First-principles data

According to r²SCAN+rVV10, tetragonal BiOI [P4/nmm, #129] has a static dielectric constant of 55. At the r²SCAN level, TlAgTe [Pnma, #62] shows a static dielectric constant of 41. In experiments on PbSe (Fm-3m), the static permittivity is 210 (298 K). According to r²SCAN+rVV10, rock-salt PbSe [Fm-3m, #225] has a static dielectric constant of 198. At the r²SCAN+rVV10 level, SrAg2Br4 [I422, #97] shows a static dielectric constant of 10. At the r²SCAN level, SrHfN2 [P4/nmm] shows a static dielectric constant of 23. When LiVO3 (C2/c) is measured, the static permittivity is 20 (single crystal, along Z). According to r²SCAN+rVV10, LiVO3 [R3c, #161] has a static dielectric constant of 20. At the r²SCAN level, LiB6C [Amm2, #38] shows a static dielectric constant of 11. According to r²SCAN, KAlF4 [P21/c] has a static dielectric constant of 10. According to r²SCAN+rVV10, Th2Te4O11Cl2 [P-1, #2] has a static dielectric constant of 18. At the r²SCAN+rVV10 level, MgIn2Se4 [P-1, #2] shows a static dielectric constant of 10. Measurements on K0.5Na0.5NbO3 (alloy, Amm2) find a static permittivity of 420 (ceramic, hot-pressed). At the r²SCAN+rVV10 level, KNaNb2O6 [R3, #146] shows a static dielectric constant of 48. At the r²SCAN+rVV10 level, Na2Zr(OH)6 [P-3] shows a static dielectric constant of 7. At the r²SCAN level, genthelvite (Zn4Be3Si3O12S) shows a static dielectric constant of 6. According to r²SCAN, LiCdVO4 [Cmcm, #63] has a static dielectric constant of 9. According to r²SCAN, ScAl3C2O2 [R-3m, #166] has a static dielectric constant of 19. According to r²SCAN+rVV10, Zr3Pd4As4 [P-43m, #215] has a static dielectric constant of 21. According to r²SCAN+rVV10, BeGe2F6 [C2, #5] has a static dielectric constant of 6. According to r²SCAN+rVV10, ordered Ge0.8Si0.2 [I4_1/a, #88] has a static dielectric constant of 15. According to r²SCAN, Si2O(PO4)2 [P-1, #2] has a static dielectric constant of 6. According to r²SCAN, Li2O2 [Pmmn] has a static dielectric constant of 9. According to HSE, La(HF2)3 [Pm-3] has a static dielectric constant of 30. At the r²SCAN level, YCd2AuSe4 [P-3m1, #164] shows a static dielectric constant of 10. Experiment gives CuBr (sphalerite, F-43m) a static permittivity of 7.9. At the r²SCAN level, CuBr [P4/nmm, #129] shows a static dielectric constant of 10. At the r²SCAN+rVV10 level, TaWO5I [Cm, #8] shows a static dielectric constant of 27.